Calculated properties

| crystal | system | theory | remark | energy of a hydroxyl group with two neighbouring trapped electrons, referenced to the hydride (net charge -1) [eV] |
|---|---|---|---|---|
| interstitial H in amorphous In-La-O with an In/La atomic ratio of 5/1 | site-averaged | HSE06 | a learned potential made the glass; not checked against measurements; some of its traps are shallow in r2SCAN, and may ionise in a larger cell | -0.70 |
| interstitial H in amorphous Ga-Sn-O with an Ga/Sn atomic ratio of 1/1 | site-averaged | DD-PBE0 | a learned potential made the glass; not checked against measurements; some of its traps are shallow in r2SCAN, and may ionise in a larger cell | -1.12 |